At the LDA level, cubic LiNbPtCd (space group F-43m) shows a conduction-band effective mass of 0.23 m0.
According to PET-OMat-S (machine-learned potential), TiRhCuGa (space group F-43m) (+2.4% biaxial strain in the (111) plane, other dimensions held) has a lowest zone-center optical phonon frequency (negative if imaginary) of 76.50 cm⁻¹.
At the LDA level, cubic VWNbRu (space group F-43m) (on the lattice of VWMoRu) shows an average DOS within approximately ±0.2 eV of the Fermi level of 0.654 states/eV per atom.
At the PBEsol level, Ga2FeAsS3 (space group Cm) (remark: not the ground state) shows a net magnetic moment μ of 0.5 μB per atom.
At the HSEsol+SOC level, tetragonal MoPtAl2 (space group P4/mmm) (-1% biaxial strain in the (001) plane) shows an average DOS within approximately ±0.2 eV of the Fermi level of 0.409 states/eV per atom, a mean Fermi speed of 3.316 10⁵ m/s, an E(ε) − E(0) of 3.354 meV per atom and an average in-plane stress (tensile positive) of -3.727 GPa.
At the GW (G0W0@r2SCAN) level, orthorhombic FeRu3Ga12 (space group Amm2) shows a calculated band-gap energy of 0.6 eV.
According to AK13, orthorhombic PbSi4C5 (space group Imm2) has a conduction-band effective mass of 0.42 m0.
According to vdW-DF3-opt1, monoclinic HfPt3S3Se5 (space group Pm) has a volume of 21 Å3/atom.
At the HSE06 level, rhombohedral SrAlGaB2O7 (space group R3) (-3% biaxial strain in the (0001) plane) shows a calculated band-gap energy of 6.1 eV.
According to r2SCAN, hexagonal Zr4CuGaC2 (space group P-6m2) has a calculated band-gap energy of 0.0 eV.
At the mBJ level, tetragonal Sr4PBiO (space group I4mm) shows a calculated minimum vertical band gap of 1.644 eV.
According to PBEsol, rhombohedral NaGeCl3 (space group R3c) (+1.5% biaxial strain in the (0001) plane) has a calculated band-gap energy of 3.1 eV.